{"formula": "OH/H-terminated Si(100)-(2×1) (one of each per dimer, all OH on the same side of the dimer row)", "case": "band of the O-H stretch of OH bonded to Hf and Si (one mode per cell) at the reacting site after the step O-H* + HfCl4 → O-HfCl3* + HCl, 1.2 nm² per periodic cell", "xc": "rev-vdW-DF2", "remark": "the product may have lower forms", "harmonic vibrational wavenumber ν̃ [cm^-1]": 3562}
{"formula": "amorphous SiO₂ with 4.1 OH/nm²", "case": "band of the bend of OH bonded to Si (mixed with the antisymmetric Si-O stretch of O bonded to two Si; the 2nd highest in wavenumber of 3 such; one mode per cell) at the reacting site before the step O-H* + O-SiMe2(NMe2)* → (O)2SiMe2* + HNMe2 (earlier: SiMe2(NMe2)2 binds at O-H and loses NMe2 as HNMe2), 1.5 nm² per periodic cell", "xc": "r2SCAN+rVV10", "remark": "such values missed their lab check in r2SCAN+rVV10; one small patch, and a learned potential made the glass", "harmonic vibrational wavenumber ν̃ [cm^-1]": 1108}
{"formula": "β-Si3N4(0001) with 6.0 NH2 and 6.0 NH per nm²", "case": "band of the scissor of NH2 bonded to two Si (one mode per cell) at the reacting site before the step N-MoF5* + N2H4 → N-MoF4(NHNH2)* + HF (earlier: MoF6 binds at N-H and loses F as HF; one surface proton had also moved), 1.5 nm² cell", "xc": "r2SCAN+rVV10", "remark": "such values missed their lab check in r2SCAN+rVV10", "harmonic vibrational wavenumber ν̃ [cm^-1]": 1585, "harmonic vibrational frequency upon H-to-D isotopic substitution [cm^-1]": 1153}